When Hg<sub>2</sub>Cu<sub>2</sub>Mg<sub>3</sub>P<sub>4</sub> (P-3m1) is calculated with DFT (PBEsol), the formation energy is -0.2 eV per atom.
When AuLuTe2 (No. 166) is calculated with r2SCAN meta-GGA, the formation energy is -0.7 eV per atom.
We ran r2SCAN+rVV10 on TaNb2S3Se3 (P3m1) (remark: doubtful: it includes the strain energy of another functional's geometry) and found that its formation energy is -1.1 eV per atom.
We ran DFT (PBEsol) on Cd<sub>2</sub>Hg<sub>2</sub>S<sub>2</sub>TeSe (Cm) (Cm order) and found that its formation energy is -0.3 eV per atom.
We ran DFT (PBEsol) on SnGeSe<sub>2</sub> (P4/mmm) and found that its formation energy is -0.3 eV per atom.
When TiRhCu2 (I4/mmm) is calculated with BLYP, the formation energy is -0.4 eV per atom.
We ran r2SCAN meta-GGA on VNa<sub>3</sub>Te<sub>4</sub> (I-43m) and found that its formation energy is -0.7 eV per atom.
When GaCo<sub>4</sub>Mn<sub>3</sub> (I4<sub>1</sub>/amd) is calculated with MACE-MPA-0 (machine-learned potential), the formation energy is -0.1 eV per atom.
We ran MACE-MPA-0 (machine-learned potential) on PbTa5C3Ge3 (P3m1) (remark: doubtful: it relaxed to a cell whose proportions differ from the given one's by over 8%) and found that its formation energy is 0.1 eV per atom.
When Ta2AgCo3Ni2 (Cmmm) is calculated with mBEEF (remark: doubtful: it includes the strain energy of another functional's geometry), the formation energy is 0.0 eV per atom.
When Ni4Ru3Al (Pmmm) is calculated with DFT (PBEsol), the formation energy is -0.1 eV per atom.
We ran BEEF-vdW on Sr2AsBr (No. 166) and found that its formation energy is -1.7 eV per atom.
We ran DFT (PBEsol) on ZnCuNi<sub>2</sub> (Fm-3m) and found that its formation energy is -0.1 eV per atom.
When GaAgPd<sub>4</sub> (Cmmm) is calculated with optB88-vdW (remark: doubtful: it includes the strain energy of another functional's geometry), the formation energy is -0.3 eV per atom.
We ran HSE06 hybrid DFT on PtBaGe<sub>2</sub> (R-3m) (remark: doubtful: it includes the strain energy of another functional's geometry) and found that its formation energy is -0.8 eV per atom.
We ran rMS-RPBEl on W<sub>2</sub>ZrS<sub>4</sub>Se<sub>2</sub> (P-3m1) (remark: doubtful: it includes the strain energy of another functional's geometry) and found that its formation energy is -0.6 eV per atom.
We ran DFT (PBEsol) on TiSc<sub>3</sub>N<sub>4</sub> (P2/c) and found that its formation energy is -2.1 eV per atom.
We ran r2SCAN meta-GGA on Pt<sub>2</sub>RhNi<sub>3</sub> (P3m1) and found that its formation energy is 0.1 eV per atom.
We ran r2SCAN meta-GGA on Zn<sub>3</sub>NaAgO<sub>4</sub> (Cm) and found that its formation energy is -1.3 eV per atom.
We ran PET-OMat-S (machine-learned potential) on W<sub>2</sub>Ti (P6<sub>3</sub>/mmc) and found that its formation energy is 0.1 eV per atom.
When As5P3 (P1) (P1 order with 75% unlike pairs) is calculated with PET-OMAD-S+D3(BJ) (machine-learned potential), the formation energy is 0.1 eV per atom.
As measured, SnCdAs2 (I-42d) has a formation enthalpy of -0.157 eV/atom. We ran SG4 on SnCdAs<sub>2</sub> (Amm2) (remark: doubtful: it includes the strain energy of another functional's geometry) and found that its formation energy is 0.0 eV per atom.
We ran TM on Sn<sub>3</sub>S<sub>2</sub>Te<sub>4</sub> (P3m1) (remark: doubtful: it includes the strain energy of another functional's geometry) and found that its formation energy is -0.2 eV per atom.
We ran HSE06 hybrid DFT on GaSiP (R3m) and found that its formation energy is -0.3 eV per atom.